Relaxed structures from a DFT study of F on C's site next to Mg on Si's site in SiC (P63mc); 4H polytype

They can include metastable forms, forms that only their symmetry keeps from distorting, and reference structures, such as a clean host or a free molecule. Many lattices were held, and may come from another functional. Learned potentials proposed many of the starting structures, and made any amorphous part.

A supercell with the defect (47 C, 1 F, 1 Mg and 47 Si atoms, charge -1), relaxed in r2SCAN:
96
Lattice="9.2337 5.3311 0 -9.2337 5.3311 0 0 5.3311 10.0772" pbc="T T T"
Si -9.23 5.334 0.007
Si 0.032 5.322 0.014
Si -4.591 7.998 0.009
Si 1.561 7.989 0.027
Si -1.536 7.996 0.059
C -1.547 2.675 1.879
C 1.541 2.662 1.885
C -6.164 5.331 1.889
C -3.101 5.348 1.872
C 0.029 5.336 1.884
C 3.083 5.324 1.88
C 6.156 5.332 1.887
C -4.64 7.993 1.908
C -1.518 7.989 1.942
C 1.541 7.993 1.908
C 4.599 8.002 1.859
C -0.003 10.666 1.899
Si 0.007 1.775 2.495
Si -4.623 4.443 2.516
Si 1.549 4.436 2.521
Si 4.62 4.442 2.523
Si -1.542 4.492 2.451
Si -6.158 7.104 2.533
Si -3.087 7.127 2.522
Si 0.007 7.103 2.548
Si 3.071 7.098 2.512
Si 6.116 7.093 2.458
Si -1.542 9.776 2.532
Si 1.538 9.772 2.529
C -1.552 4.504 4.309
C 6.098 7.099 4.317
C 1.535 4.434 4.415
C -6.171 7.109 4.427
C -3.093 7.14 4.392
C -0.008 7.093 4.439
C 3.048 7.098 4.384
C -4.615 9.792 4.424
C -1.539 9.785 4.425
C 1.529 9.778 4.424
C 4.61 9.775 4.404
C -0.027 12.456 4.41
Si 7.622 8.043 4.657
Si -0.013 5.307 5.043
Si 3.07 5.335 5.044
Si -3.094 5.375 5.036
Si -4.622 8.016 5.045
Si -1.548 8.002 5.047
Si 1.525 7.988 5.049
Si 4.573 7.99 5.037
Si -3.068 10.692 5.041
Si 3.08 10.659 5.048
Si -7.705 8.002 5.052
Si -0.01 10.669 5.053
F 7.287 8.245 6.249
C -0.046 5.232 6.938
C -3.071 5.503 6.851
C 4.468 7.906 6.851
C -4.619 8.048 6.93
C -1.524 8.027 6.931
C 1.495 7.972 6.932
C -6.176 10.634 6.928
C 3.103 10.648 6.927
C 0.044 10.657 6.938
C -3.019 10.754 6.937
C 1.563 13.295 6.934
Si -1.564 6.223 7.538
Si 3.077 8.845 7.535
Si -3.056 8.932 7.548
Si -4.637 11.573 7.539
Si 4.653 11.573 7.531
Si 1.511 6.177 7.552
Si -6.156 8.888 7.555
Si 0.003 8.883 7.556
Mg 6.108 8.911 7.578
Si 1.583 11.529 7.558
Si -1.403 11.588 7.679
Si 0.034 14.081 7.681
C -1.534 6.216 9.448
C -3.073 8.893 9.445
C 3.09 8.875 9.443
C 4.634 11.544 9.44
C -4.619 11.551 9.445
C 1.538 6.212 9.451
C -6.154 8.883 9.45
C 0.012 8.884 9.454
C -1.517 11.529 9.536
C 1.557 11.55 9.454
C 0.029 14.211 9.538
C 6.187 8.858 9.625
Si -4.614 7.991 10.05
Si -1.534 7.993 10.056
Si 1.555 7.992 10.063
Si 6.17 10.625 10.073
Si -6.151 10.662 10.07
Si -3.088 10.665 10.072
Si 3.099 10.65 10.059

A supercell with the defect (47 C, 1 F, 1 Mg and 47 Si atoms, charge -1), relaxed in HSE06:
96
Lattice="9.2337 5.3311 0 -9.2337 5.3311 0 0 5.3311 10.0772" pbc="T T T"
Si -9.231 5.334 0.006
Si 0.032 5.322 0.014
Si -4.592 7.998 0.009
Si 1.56 7.989 0.027
Si -1.535 7.995 0.062
C -1.547 2.675 1.881
C 1.541 2.662 1.885
C -6.164 5.331 1.889
C -3.101 5.349 1.871
C 0.029 5.336 1.885
C 3.083 5.323 1.879
C 6.156 5.332 1.888
C -4.641 7.993 1.909
C -1.518 7.989 1.944
C 1.54 7.993 1.908
C 4.598 8.002 1.858
C -0.003 10.665 1.899
Si -1.542 4.492 2.449
Si 0.008 1.775 2.494
Si -4.623 4.443 2.515
Si 1.549 4.436 2.522
Si 4.62 4.442 2.523
Si -6.159 7.104 2.533
Si -3.088 7.127 2.521
Si 0.008 7.102 2.55
Si 3.071 7.098 2.511
Si 6.115 7.094 2.457
Si -1.542 9.776 2.533
Si 1.538 9.772 2.529
C -1.553 4.505 4.308
C 6.097 7.099 4.316
C 1.536 4.434 4.416
C -6.171 7.109 4.428
C -3.093 7.141 4.391
C -0.008 7.092 4.441
C 3.048 7.098 4.383
C -4.615 9.792 4.425
C -1.539 9.785 4.425
C 1.529 9.777 4.424
C 4.61 9.775 4.403
C -0.026 12.455 4.407
Si 7.622 8.044 4.654
Si -0.013 5.306 5.044
Si 3.07 5.335 5.044
Si -3.094 5.375 5.033
Si -4.622 8.016 5.045
Si -1.549 8.002 5.047
Si 1.525 7.987 5.049
Si 4.572 7.989 5.034
Si -3.068 10.693 5.042
Si 3.08 10.659 5.048
Si -7.705 8.001 5.052
Si -0.01 10.669 5.052
F 7.298 8.24 6.247
C -3.071 5.507 6.849
C 4.464 7.904 6.849
C -0.048 5.226 6.94
C -1.524 8.028 6.932
C 1.494 7.97 6.933
C -4.618 8.051 6.931
C -6.177 10.634 6.928
C 3.103 10.647 6.928
C 0.044 10.658 6.938
C -3.015 10.759 6.94
C 1.563 13.294 6.934
Si -1.562 6.224 7.538
Si 3.074 8.844 7.534
Si -3.055 8.935 7.548
Si -4.637 11.572 7.539
Si 4.652 11.575 7.531
Si 1.51 6.175 7.552
Si -6.157 8.887 7.555
Si 0.002 8.884 7.557
Mg 6.102 8.913 7.579
Si 1.584 11.529 7.558
Si -1.397 11.596 7.681
Si 0.03 14.072 7.683
C -1.534 6.217 9.448
C -3.072 8.893 9.445
C 3.09 8.875 9.443
C 4.634 11.545 9.44
C -4.62 11.552 9.444
C 1.538 6.212 9.451
C -6.155 8.883 9.45
C 0.012 8.884 9.455
C -1.516 11.529 9.537
C 1.557 11.55 9.453
C 0.028 14.211 9.539
C 6.188 8.858 9.629
Si -4.614 7.992 10.049
Si -1.534 7.994 10.056
Si 1.555 7.992 10.062
Si 6.171 10.627 10.074
Si -6.151 10.662 10.07
Si -3.088 10.666 10.07
Si 3.1 10.65 10.058

A supercell with the defect (47 C, 1 F, 1 Mg and 47 Si atoms, charge -1), relaxed in PBEsol:
96
Lattice="9.2337 5.3311 0 -9.2337 5.3311 0 0 5.3311 10.0772" pbc="T T T"
Si 0.002 0.004 0.007
Si 0.032 5.322 0.013
Si -4.594 7.997 0.007
Si 1.561 7.989 0.026
Si -1.533 7.994 0.06
C -1.548 2.676 1.883
C 1.541 2.663 1.884
C -6.165 5.331 1.889
C -3.104 5.35 1.872
C 0.031 5.338 1.885
C 3.083 5.324 1.879
C 6.156 5.332 1.886
C -4.642 7.993 1.907
C -1.518 7.988 1.944
C 1.54 7.993 1.909
C 4.597 8.003 1.858
C -0.004 10.664 1.899
Si -1.542 4.494 2.448
Si 0.009 1.774 2.492
Si -4.624 4.443 2.517
Si 1.549 4.437 2.522
Si 4.62 4.442 2.523
Si -6.16 7.104 2.534
Si -3.089 7.128 2.521
Si 3.071 7.098 2.511
Si 6.115 7.094 2.457
Si -1.543 9.776 2.532
Si 1.537 9.772 2.529
Si 0.009 7.102 2.551
C -1.552 4.508 4.311
C 6.097 7.099 4.32
C 1.536 4.435 4.415
C -6.17 7.108 4.428
C -3.094 7.14 4.392
C -0.008 7.093 4.442
C 3.049 7.098 4.383
C -4.615 9.791 4.424
C -1.54 9.785 4.425
C 1.529 9.777 4.424
C 4.611 9.774 4.404
C -0.02 12.452 4.403
Si 7.629 8.041 4.64
Si -0.012 5.308 5.046
Si 3.07 5.336 5.044
Si -3.094 5.373 5.034
Si -4.623 8.015 5.046
Si -1.549 8.002 5.047
Si 4.574 7.991 5.036
Si -3.069 10.691 5.043
Si 3.08 10.659 5.048
Si -7.705 8.001 5.051
Si 1.527 7.989 5.05
Si -0.01 10.669 5.051
F 7.335 8.224 6.262
C -0.045 5.233 6.94
C -3.07 5.5 6.852
C 4.47 7.906 6.852
C -4.62 8.048 6.932
C -1.525 8.028 6.932
C 1.495 7.973 6.934
C -6.178 10.634 6.928
C 3.102 10.648 6.929
C 0.039 10.661 6.937
C -3.02 10.752 6.94
C 1.556 13.296 6.933
Si -1.561 6.226 7.539
Si 3.075 8.847 7.536
Si -3.058 8.933 7.548
Si -4.639 11.569 7.539
Si 4.65 11.573 7.532
Si 1.51 6.178 7.552
Si -6.161 8.887 7.555
Si 0.001 8.887 7.557
Mg 6.115 8.905 7.579
Si 1.58 11.531 7.558
Si -1.413 11.588 7.678
Si 0.029 14.09 7.68
C -1.534 6.218 9.448
C -6.156 8.883 9.449
C -3.074 8.893 9.445
C 3.09 8.876 9.442
C 4.634 11.544 9.44
C -4.622 11.551 9.443
C 1.537 6.213 9.45
C 0.012 8.885 9.454
C -1.518 11.528 9.538
C 1.556 11.551 9.452
C 0.028 14.212 9.539
C 6.188 8.857 9.627
Si -4.615 7.992 10.049
Si -1.535 7.995 10.056
Si 1.555 7.992 10.062
Si 6.17 10.628 10.072
Si -6.153 10.662 10.07
Si -3.09 10.665 10.071
Si 3.099 10.651 10.059

A supercell with the defect (47 C, 1 F, 1 Mg and 47 Si atoms, charge -1), relaxed in RPBE:
96
Lattice="9.2337 5.3311 0 -9.2337 5.3311 0 0 5.3311 10.0772" pbc="T T T"
Si 0.003 0.004 0.007
Si 0.033 5.322 0.014
Si -4.593 7.997 0.008
Si 1.561 7.988 0.027
Si -1.533 7.994 0.061
C -1.548 2.676 1.883
C 1.542 2.663 1.883
C -6.165 5.331 1.889
C -3.104 5.35 1.872
C 0.031 5.337 1.885
C 3.083 5.324 1.879
C 6.156 5.331 1.886
C -4.642 7.993 1.907
C -1.518 7.988 1.946
C 1.54 7.993 1.909
C 4.597 8.004 1.857
C -0.004 10.664 1.899
Si -1.542 4.495 2.447
Si 0.01 1.774 2.491
Si -4.624 4.443 2.516
Si 1.55 4.436 2.522
Si 4.62 4.442 2.524
Si -6.159 7.104 2.534
Si -3.089 7.128 2.521
Si 3.071 7.098 2.511
Si 6.113 7.094 2.455
Si -1.543 9.776 2.533
Si 1.537 9.772 2.529
Si 0.008 7.102 2.552
C -1.553 4.51 4.309
C 6.095 7.098 4.318
C 1.535 4.435 4.415
C -6.17 7.109 4.428
C -3.094 7.14 4.392
C -0.008 7.092 4.443
C 3.048 7.098 4.383
C -4.615 9.792 4.425
C -1.54 9.785 4.425
C 1.529 9.777 4.425
C 4.61 9.774 4.403
C -0.019 12.452 4.401
Si 7.629 8.041 4.63
Si -0.013 5.307 5.047
Si 3.07 5.336 5.045
Si -3.095 5.374 5.033
Si -4.623 8.016 5.046
Si -1.55 8.002 5.048
Si 4.573 7.991 5.035
Si -3.069 10.692 5.044
Si 3.08 10.659 5.048
Si -7.705 8.001 5.05
Si 1.526 7.988 5.05
Si -0.01 10.669 5.051
F 7.339 8.219 6.257
C -0.048 5.226 6.942
C -3.07 5.5 6.852
C 4.47 7.907 6.851
C -4.62 8.05 6.932
C -1.525 8.028 6.932
C 1.494 7.972 6.934
C -6.178 10.635 6.928
C 3.103 10.648 6.929
C 0.04 10.662 6.936
C -3.016 10.759 6.941
C 1.556 13.296 6.932
Si -1.561 6.225 7.539
Si 3.075 8.846 7.535
Si -3.057 8.937 7.548
Si -4.638 11.57 7.539
Si 4.651 11.574 7.531
Si 1.507 6.175 7.552
Si -6.162 8.887 7.555
Si 0 8.888 7.557
Mg 6.114 8.906 7.581
Si 1.58 11.531 7.558
Si -1.405 11.601 7.683
Si 0.023 14.076 7.685
C -1.534 6.218 9.448
C -6.156 8.883 9.449
C -3.074 8.893 9.445
C 3.091 8.876 9.442
C 4.634 11.544 9.439
C -4.621 11.551 9.443
C 1.537 6.213 9.45
C 0.012 8.885 9.454
C -1.518 11.528 9.541
C 1.556 11.551 9.453
C 0.028 14.212 9.542
C 6.189 8.857 9.627
Si -4.615 7.991 10.048
Si -1.535 7.995 10.055
Si 1.555 7.992 10.061
Si 6.17 10.627 10.071
Si -6.153 10.662 10.07
Si -3.091 10.665 10.071
Si 3.099 10.651 10.058
